Calculated properties

| compound | space group | case | functional | theoretical E_gap [eV] | expt. |
|---|---|---|---|---|---|
| HgNiS2 | C2/m | - | DD-r2SCANH with spin-orbit coupling | 1.45 | - |
| KNbF6 | Cmcm | - | PBE | 5.61 | - |
| Ba3Si2B6O16 | P-1 | start: r²SCAN | GW (G0W0@r2SCAN) | 8.67 | - |
| Ac3AgSnS7 | P21 | - | HSE06 | 2.01 | - |
| Si2SeS3 | C2 | - | r2SCANh | 3.87 | - |
| double perovskite Ba2CaIrO6 | - | - | PBE | 0.05 | - |
| Rb3CuO3 | P-62m | - | r2SCAN | 1.06 | - |
| NiCr2O4 | C2/m | - | r2SCAN | 0.90 | NiCr2O4 (spinel, Fd-3m): optical gap = 1.8 eV (ceramic, 298 K, direct-transition plot, UV-Vis absorption) |